Simulation summary

At the r2SCAN meta-GGA level, orthorhombic LaCo3Si2 (lanthanum cobalt silicide) in Imma shows a volume per atom of 14.1 Å3/atom. At the r2SCAN meta-GGA level, KMg2InS4 in I-42m shows a volume per atom of 25.2 Å3/atom. According to r2SCAN meta-GGA, tetragonal BrF4Rb in I4/mcm has a volume per atom of 19.6 Å3/atom. At the r2SCAN meta-GGA level, orthorhombic Na3GaSnO5 (sodium gallium tin oxide) in Pna2_1 shows a volume per atom of 14.5 Å3/atom.